Computed values

Formula & Functional & CO binding strength [kJ/mol] & N$_{2}$ binding strength [kJ/mol] & CO$_{2}$ binding strength [kJ/mol] & Diameter of the largest free sphere (D$_{f}$) [Å] \\
\hline
Cu form of Al-substituted OFF silica containing 0 Ge & PBE-D3 & 165 & 85.1 & 42.6 & 6.0 \\